With r2SCAN+U, we obtain for MoBO3 [P6_3/m, hexagonal] a B0 of 65 GPa.

With r²SCAN, we obtain for WHfRbCsB2O9 [C2, monoclinic] a B0 of 29 GPa.

With r²SCAN, we obtain for HfMg4N4 [I-4, tetragonal] a B0 of 87 GPa.

With r²SCAN, we obtain for Os3ReBaSi4 [Pm, monoclinic] a B0 of 187 GPa.

Calculations on IrOs3NdSb12 [R-3, rhombohedral] with r²SCAN yield a B0 of 112 GPa.

With r2SCAN+U, we obtain for iron(III) oxide bromide (FeOBr) [Pmmn, orthorhombic] a B0 of 31 GPa.

Calculations on SnGa4O8 [C2/m, monoclinic] with r²SCAN yield a B0 of 165 GPa.

With r²SCAN, we obtain for Sn3P4 [P-43m, cubic] a B0 of 47 GPa.

Calculations on NiSr3O4 [I4/mmm, tetragonal] with r2SCAN+rVV10 yield a B0 of 108 GPa.

Calculations on SmHgW2O8 [P-1] with r2SCAN+rVV10 yield a B0 of 41 GPa.

With r²SCAN, we obtain for Ta9Ir8AuGa2Ge7 [I-4m2] a B0 of 208 GPa.

With r²SCAN, we obtain for ReMo [Pm-3m, cubic] a B0 of 327 GPa.

With r²SCAN, we obtain for Cr2O3F [Amm2, orthorhombic] a B0 of 212 GPa.

With r²SCAN, we obtain for Th3SrSi8 [P6/mmm, hexagonal] a B0 of 96 GPa.

Calculations on Cd3Ag [P-6m2, hexagonal] with r²SCAN yield a B0 of 68 GPa.

With r²SCAN, we obtain for ScZn2KO4 [R-3m, rhombohedral] a B0 of 123 GPa.

With r²SCAN, we obtain for GaZnFeGe [P4_2nm, tetragonal] a B0 of 94 GPa.

Calculations on InSc3O6 [R3, rhombohedral] with r²SCAN yield a B0 of 186 GPa.

With r²SCAN, we obtain for Nb6MgO16 [P1, triclinic] a B0 of 151 GPa.

With GGA-PBEsol, we obtain for Be2PdRh [Fm-3m, cubic] a B0 of 214 GPa.

Calculations on Bi9Sb4As3 [R-3m, rhombohedral] with r2SCAN+rVV10 yield a B0 of 62 GPa.

Calculations on HgMg2As2 [I4_1/acd, tetragonal] with r²SCAN yield a B0 of 52 GPa.

With GGA-PBEsol, we obtain for Zr4B4BiS [P-6m2] a B0 of 170 GPa.

Calculations on IrSiSe [P2_1/c, monoclinic] with r2SCAN+rVV10 yield a B0 of 162 GPa.